{"compound": "ZnTiH6", "space_group": "R-3m", "method": "r2SCAN", "enthalpy of formation [eV atom⁻¹]": 0.30}
{"compound": "ScIn2Al2N5", "space_group": "R3m", "system": "R3m order with 30% unlike pairs", "method": "r2SCAN", "volume [Å3/atom]": 13.3}
{"compound": "Hf2Ta2C3", "space_group": "C2/m", "method": "r2SCAN", "enthalpy of formation [eV atom⁻¹]": -0.94}
{"compound": "Pd3Pb4", "space_group": "R-3m", "method": "SCAN", "near-Fermi-level density of states (DOS, window half-width ≈ 0.2 eV) [states/eV per atom]": 0.415}
{"compound": "KNaSrCaI6", "space_group": "R3", "method": "MACE-MPA-0 (machine-learned potential)", "remark": "without LO-TO splitting", "highest Γ-point phonon frequency [cm^-1]": 148}
{"compound": "americium tribromide", "space_group": "P63/m", "method": "LDA+U", "largest on-site spin moment [μB]": 5.902}
{"compound": "Sc2SSe2", "space_group": "R3m", "method": "r2SCAN+D3(BJ)", "mass density [g/cm3]": 4.019, "avg. NN distance rNN [Å]": 2.597, "lattice constant a [Å]": 3.815, "c [Å]": 27.53, "average Sc-site bond length (6 nearest neighbors) [Å]": 2.688}
{"compound": "Rb2MgHgF6", "space_group": "Fm-3m", "method": "r2SCAN", "remark": "doubtful", "hole effective mass (harmonic mean over directions) [mₑ]": 4.168}